rev-vdW-DF2 predicts that H2O adspecies on the Si termination of NbSi2(10-12) has a vibrational zero-point energy change accompanying adsorption of 0.07 eV, a q_Bader(ads) of -0.02 e, a work function change upon adsorption at one adsorbate per 1.53 nm² of -0.38 eV and a highest harmonic vibrational frequency of the adsorbate of 3640 cm-1.

rev-vdW-DF2//r²SCAN+rVV10 gives tetrakis(dimethylamido)molybdenum adsorbed on Cu2O(100) with 5.6 bridging OH/nm² (model of native copper oxide) (simulation cell cross-section 1.43 nm²) (remark: not checked against measurements) an energy change on adsorption of the intact molecule (negative if bound) of -0.88 eV.

RPBE//rev-vdW-DF2 gives Al(CH3)Cl* dissociation to Al(CH3)* + Cl* at the (111) surface of rhodium (remark: the saddle is mainly another motion than the bond's breaking) a transition-state energy relative to the adsorbed reactant of 0.19 eV.

r²SCAN ΔSCF on r²SCAN+rVV10 geometries gives a Hf atom (in C10H11HfO; bonded to O and 10 C, and to O of the surface) of the adsorbed product of the step O-Hf(C5H5)2Cl* + H2O → O-Hf(C5H5)2(OH)* + HCl (earlier: HfCp2Cl2 binds at O-H and loses Cl as HCl) on α-cristobalite SiO2(101) surface with 4.9 single silanol groups per nm² (adsorbed at a surface density of 0.61 × 10¹⁴ per cm²) (remark: its lab check passed, but had no case like this; its calibration, in a metal, may not carry over; the product may have lower forms; less sure for a transition metal in a compound) a Hf 4f7/2 core-level binding energy (CLBE, from the surface's pre-adsorption vacuum level, aligned to one measured peak) of 21.97 eV.

LAK on r²SCAN geometries gives an In atom (neighbours O at 2.06, 2.11, 2.21, 2.30, 2.33 and 2.34 Å; nearest metal Ga at 3.10 Å; 2.89 Å from the defect) at interstitial H (charge 0; as H on metal; nearest metals Zn at 1.7 Å, Ga at 2.1 Å, Ga at 2.6 Å, In at 2.9 Å and In at 3.3 Å) in amorphous InGaZnO4 generated with a cooling rate of 3 K/ps (remark: a learned potential made the glass; the structure isn't a minimum in HSE06; this form is never the stable one in HSE06) an integrated s spin density within the atom's PAW sphere of -0.002 electrons, a p-projected spin density integrated over the atomic PAW sphere of -0.002 electrons and a d-orbital spin population in the atom's PAW sphere of -0.001 electrons.

LAK on r²SCAN geometries gives Bi-doped Ge (Fd-3m, 2.0×10²⁰ cm⁻³, 0.463 at.% substitutional Bi) (periodically repeated neutral dopants, lattice constants fixed at the undoped r2SCAN values, no SOC, L-point conduction band edge) (remark: not checked against measurements) an EF relative to the CB edge (undoped host, rigid bands, equal number of added electrons) of 0.194 eV and a Fermi-level DOS of the undoped crystal in the rigid-band approximation (RBA) at the same electron density n of 1.6e+21 per eV per cm³.

r²SCAN ΔSCF on HSE06 geometries predicts that an O atom (bonded to 3 Si at 1.80 to 1.86 Å; 4.7 Å from the defect's centre; 4.7 Å into the amorphous SiO2 from the interface) at an O vacancy (charge +2; 4.6 Å into the amorphous SiO2 from the interface) in a stack of orthorhombic Hf0.5Zr0.5O2(100) slab supported on non-crystalline SiO2 (remark: atoms' shifts narrowly missed their lab check; one small model of the interface; the alloy is an ordered stand-in; atoms move off their sites; not converged with the cell's size) has an O 1s binding energy shift with respect to the same atom without the defect of 2.66 eV.

HSE06+D3(BJ) gives an O vacancy near the interface of amorphous HfO2 on one-layer MoS2 (3.1 Å deep in the a-HfO2 layer measured from interface 1, bonded to 3 Hf) (remark: one site in one model) a net spin moment, q = +1 of 1 μB, a minimum Hf–Hf distance across the vacancy (q = +1) of 3.31 Å and a maximum on-site spin moment from Hirshfeld partitioning, on Hf, charge state +1 of 0.35 μB.

ωB97M-V//PBE0-D3(BJ) gives the gas-phase reaction MoCl5(PMe3) → MoCl5 + PMe3 (remark: this method missed its lab check) a ΔH_diss(298 K) of the bond of 138.7 kJ mol⁻¹, a reaction Gibbs free energy at 298 K and 1 bar of 90 kJ mol⁻¹, a reaction Gibbs free energy at 500 K and 1 bar of 56 kJ mol⁻¹ and a reaction Gibbs free energy at 700 K and 1 bar of 22 kJ mol⁻¹.

GGA-PBEsol predicts that wz-AlN:Mg,Zr with 16.7% Mg and 16.7% Zr as percentages of all cation sites ((0001) layer biaxially strained by +1%, one Al32Mg8Zr8N48 quasirandom cell, no configurational averaging) (remark: the same calculation in r2SCAN+rVV10 missed its lab check) has a square of the thickness-mode electromechanical coupling factor kt of 25.8 %.

rev-vdW-DF2 gives NO adspecies on the Al termination of Al3Ta(110) (remark: this method missed its lab check on binding energies) a harmonic free energy of adsorption at 10 Pa and 200 °C of -1.32 eV, a harmonic free energy of adsorption at 10 Pa and 300 °C of -1.06 eV and a harmonic free energy of adsorption at 10 Pa and 400 °C of -0.80 eV.

GGA-PBEsol gives the point defect B_Hf in monoclinic HfO2 (charge state -1, B relaxed off-center, resembling an interstitial–vacancy pair) a minimum principal value of the onsite force-constant tensor Φii of the boron atom of 14.8 eV/Å², a middle eigenvalue of the on-site force-constant matrix of B of 38.8 eV/Å² and an on-site force constant of B along the stiffest direction of 52.1 eV/Å².

CCSD(T)//ωB97X-D3(BJ) predicts that the gas-phase dissociation GaH3(PMe3) → GaH2(PMe3) + H (remark: not checked against measurements) has a dissociation energy at 0 K of 3.45 eV.

r²SCAN+rVV10 predicts that layered hexagonal (held flat) AlN with compensating vacancies on 4.17% of the cation sites and compensating vacancies on 4.17% of the N sites (no applied stress or strain, modeled with an Al46N46 cell) has an effective coordination number around Al of 4.5, an average length of bonds to Al of 1.931 Å, an effective coordination number around N of 4.5 and an average length of bonds to N of 1.932 Å.

ωB97M-V//ωB97X-D3(BJ) predicts that Br atom loss from gaseous AlCl2Br to form AlCl2 (remark: not checked against measurements) has a dissociation energy at 0 K of 4.23 eV.

HSE06 on r²SCAN geometries predicts that an In atom (neighbours O at 2.03, 2.13, 2.16 and 2.54 Å; nearest metal Zn at 3.02 Å; 1.86 Å from the defect) with the most spin in its sphere at an O vacancy (charge +1; the missing O was bonded to 4 In; nearest metals In at 1.9 Å, In at 2.0 Å, In at 2.5 Å, Zn at 2.9 Å and In at 3.0 Å) in amorphous In-Zn-O with In:Zn = 1:2 (remark: not checked against measurements; a learned potential made the glass; it may ionize in a larger cell; this method's Ga and In couplings were 30 to 70% too small in two measured radicals; the isotropic part lacks core polarization; this form is never the stable one in HSE06) has an A_iso(¹¹⁵In) of 2820 MHz, a weakest principal hyperfine coupling to the indium-115 nucleus of 2752 MHz, a ¹¹⁵In A-tensor principal value (middle by absolute value) of 2754 MHz and a principal ¹¹⁵In hyperfine coupling constant of greatest magnitude of 2955 MHz.

RPBE + transition-state theory with r²SCAN vibrations gives Al on Sc's site paired with one Sc vacancy in Al1 Sc1 (Pm-3m) (remark: the same calculation in r2SCAN missed its lab check on diffusion in compounds) a log10 Dd (Dd in cm²/s, diffusivity of the defect itself, T = 300 °C) of -13.5.

PBE0-D3(BJ)//ωB97X-D3(BJ) predicts that the gas-phase dissociation Te(SMe)2 → Te(SMe) + SMe (remark: not checked against measurements) has a dissociation energy at 0 K of 2.12 eV.

r²SCAN+rVV10 predicts that the etch step (*Si)2(*SiF)SiF + HF(g) → (*Si)2SiF2 + *SiHF (HF breaking the Si-Si dimer bond; biaxially strained by -2%) on Si(100)-(2×1), with one F on each dimer atom (1.14 nm² cell) (remark: not checked against measurements) has a reactant adsorption energy (negative if bound) of -0.42 eV and an energy change on forming the product from the separated reactants of -1.59 eV.

ωB97X-D3(BJ) predicts that gaseous PdMe⁻ (singlet, anion of: methylpalladium) has a q_Hirshfeld(Pd) of -0.33 e and a net Hirshfeld charge on the Me ligand of -0.67 e.

r²SCAN + Boltzmann transport with a constant relaxation time gives Cu1 La1 Sb2 (P4/nmm) (at the r2SCAN equilibrium geometry) (remark: this method missed its lab check on Hall coefficients for a constant mean free path; without dispersion, so weakly bound layers or chains may lie too far apart; the mean Hall coefficient's sign depends on the scattering that is assumed; so anisotropic that a polycrystal's value can lie far from the mean) a low-field ordinary Hall constant at 295 K for a field applied along the a direction (positive if hole-like) of -3.96 ×10⁻¹⁰ m³/C, a normal Hall coefficient at 295 K in a weak magnetic field parallel to c (negative for n-type conduction) of 1.17 ×10⁻¹⁰ m³/C and a directionally averaged low-field Hall coefficient R0 at T = 295 K of -2.25 ×10⁻¹⁰ m³/C.

r²SCAN with spin–orbit coupling gives Hf1 Si1 Te1 (P4/nmm) (at the r2SCAN equilibrium geometry) (remark: without dispersion, so weakly bound layers or chains may lie too far apart) a Sharvin conductance per unit area through the (001) plane of 0.0609 ×10¹⁵ S/m², a Sharvin conductance per unit area through the (100) plane of 0.323 ×10¹⁵ S/m², a Sharvin conductance per unit area through the (110) plane of 0.312 ×10¹⁵ S/m², a Sharvin conductance per unit area through the (101) plane of 0.306 ×10¹⁵ S/m² and a Sharvin conductance per unit area through the (111) plane of 0.303 ×10¹⁵ S/m².

r²SCAN+rVV10 gives the reaction Ta-N + H2O → Ta-OH + H-N of one molecule with one Ta-N bond in amorphous Ta3N5 (at one 1.93 Å bond picked for a low transition state and for a low product, with the attacked Ta bonded to 6 N, and the leaving N to 2 Ta at an angle of 145° to the bond, with the molecule beside it, before it reacts) (remark: a learned potential made the glass; other bonds change too) an atoms-in-molecules (AIM) charge on the Ta undergoing attack of 2.61 e, an AIM charge on the departing nitrogen atom of -1.38 e, a q_Bader(O of the molecule) of -1.33 e and a q_Bader(transferred H) of 0.65 e.

r²SCAN+rVV10 gives zinc blende Al0.67Sc0.33N doped with 12.5% In on the cation sites (stress-free, Al26Sc16In6N48 SQS supercell, one configuration) (remark: not checked against measurements) a lattice parameter a of 4.604 Å.